DFT results

r2SCAN run on C3 Lu3 Sc1 in Cc finished: bulk modulus B = 104 GPa